Computed values

Mg3V2Se8 (R-3m) by HSE06 => density 4.105 g/cm³, mean distance to the nearest neighbour 2.322 Å, lattice constant a 7.352 Å, lattice constant c 20.91 Å, mean distance from the Se site to its first shell of neighbours 2.254 Å
ordered Nb0.5Ta0.5 (Cmmm) by r2SCAN => density 12.60 g/cm³, mean distance to the nearest neighbour 2.857 Å, lattice constant a 3.304 Å, lattice constant b 4.662 Å, lattice constant c 4.686 Å, mean distance from the Ta site to its 8 nearest neighbours 2.862 Å
MgCrF5 (C2/c) by HSE06 => density 3.370 g/cm³, mean distance to the nearest neighbour 1.899 Å, lattice constant a 8.393 Å, lattice constant b 6.134 Å, lattice constant c 7.292 Å, β of the conventional cell 115.9 °
ordered Na0.5Li0.5In0.5Ga0.5S2 (C2) by PBEsol => density 3.051 g/cm³, mean distance to the nearest neighbour 2.368 Å, lattice constant a 8.351 Å, lattice constant b 10.86 Å, lattice constant c 13.03 Å, β of the conventional cell 108.7 °
ZrPt2SSe5 (P3m1) by r²SCAN+D3(BJ) => density 7.593 g/cm³, mean distance to the nearest neighbour 2.546 Å, lattice constant a 3.707 Å, lattice constant c 16.69 Å, mean distance from the Zr site to its 6 nearest neighbours 2.675 Å
CuSbN2 (I-42d) by r2SCAN => density 6.642 g/cm³, mean distance to the nearest neighbour 2.043 Å, lattice constant a 4.749 Å, lattice constant c 9.458 Å, mean distance from the Sb site to its 4 nearest neighbours 2.033 Å
Y2Sn3 (Cmcm) by r2SCAN => density 6.252 g/cm³, mean distance to the nearest neighbour 3.010 Å, lattice constant a 4.309 Å, lattice constant b 30.73 Å, lattice constant c 4.285 Å, mean distance from the Sn site to its first shell of neighbours 2.928 Å
MnCuZn6 (Fm-3m) by r2SCAN (remark: not the ground state) => density 7.808 g/cm³, mean distance to the nearest neighbour 2.678 Å, lattice constant a 7.574 Å, mean distance from the Cu site to its 12 nearest neighbours 2.678 Å
SnMg2S3 (P3m1) by HSE06 => density 2.827 g/cm³, mean distance to the nearest neighbour 2.496 Å, lattice constant a 4.028 Å, lattice constant c 11.02 Å, mean distance from the Sn site to its 4 nearest neighbours 2.819 Å
MgV2S4 (Pnnm) by HSE06 => density 3.744 g/cm³, mean distance to the nearest neighbour 2.357 Å, lattice constant a 5.509 Å, lattice constant b 12.71 Å, lattice constant c 3.224 Å, mean distance from the V site to its 6 nearest neighbours 2.349 Å
Zr6WPd (I4/mmm) by r2SCAN => density 8.343 g/cm³, mean distance to the nearest neighbour 2.930 Å, lattice constant a 4.713 Å, lattice constant c 15.01 Å, mean distance from the Zr site to its 14 nearest neighbours 3.240 Å
VSi2C3 (Cmc2_1), Cmc21 ordering, 56% unlike pairs by r2SCAN => density 3.637 g/cm³, mean distance to the nearest neighbour 1.893 Å, lattice constant a 3.131 Å, lattice constant b 16.63 Å, lattice constant c 5.019 Å
Ti2Ag (Cmcm) by PBEsol => density 6.877 g/cm³, mean distance to the nearest neighbour 2.783 Å, lattice constant a 4.127 Å, lattice constant b 12.60 Å, lattice constant c 3.782 Å
GePb8C (R3m) by r2SCAN => density 8.266 g/cm³, mean distance to the nearest neighbour 2.722 Å, lattice constant a 4.543 Å, lattice constant c 58.76 Å, mean distance from the Pb site to its first shell of neighbours 2.889 Å
BeCdZnSe3 (Imm2) by PBEsol => density 5.282 g/cm³, mean distance to the nearest neighbour 2.384 Å, lattice constant a 3.926 Å, lattice constant b 3.927 Å, lattice constant c 17.28 Å, mean distance from the Be site to its 4 nearest neighbours 2.285 Å
HfMn2Ga5 (I4/mmm), spins alternating (101) planes by r2SCAN => density 8.457 g/cm³, mean distance to the nearest neighbour 2.665 Å
NaTi2O4 (Imm2) by r2SCAN => density 3.617 g/cm³, mean distance to the nearest neighbour 1.947 Å, lattice constant a 3.387 Å, lattice constant b 4.066 Å, lattice constant c 12.18 Å, shortest distance from Ti to another atom 1.874 Å
TiO (Fm-3m) by r2SCAN => density 5.460 g/cm³, mean distance to the nearest neighbour 2.133 Å, lattice constant a 4.267 Å, shortest distance from Ti to another atom 2.133 Å; vs lab value: density = 4888 kg/m³ (rock salt), a = 4.17 Å (fcc, decreases with increasing oxygen content)
Er3PbB (Pm-3m) by PBEsol => density 9.791 g/cm³, mean distance to the nearest neighbour 2.686 Å, lattice constant a 4.961 Å, mean distance from the Er site to its 2 nearest neighbours 2.480 Å
Sc3In3SnSe8 (R-3m) by PBEsol => density 5.335 g/cm³, mean distance to the nearest neighbour 2.777 Å, lattice constant a 7.780 Å, lattice constant c 21.91 Å, mean distance from the Sn site to its 6 nearest neighbours 2.761 Å
Sc2Pd4ZnIn (C2) by r2SCAN => density 8.655 g/cm³, mean distance to the nearest neighbour 2.736 Å, lattice constant a 7.892 Å, lattice constant b 13.62 Å, lattice constant c 7.912 Å, β of the conventional cell 109.7 °
HfVPt2Se8 (P2/m), antiferromagnetic order between adjacent (100) planes by r²SCAN+D3(BJ) => density 7.835 g/cm³, mean distance to the nearest neighbour 2.538 Å
ordered CoSi0.5Ge0.5 (P2_1) by PBEsol => density 8.084 g/cm³, mean distance to the nearest neighbour 2.320 Å, lattice constant a 4.474 Å, lattice constant b 4.476 Å, lattice constant c 4.485 Å, β of the conventional cell 90.55 °
ZrCuSi (P6_3/mmc) by r2SCAN => density 6.412 g/cm³, mean distance to the nearest neighbour 2.487 Å, lattice constant a 3.971 Å, lattice constant c 6.937 Å, mean distance from the Zr site to its 12 nearest neighbours 2.875 Å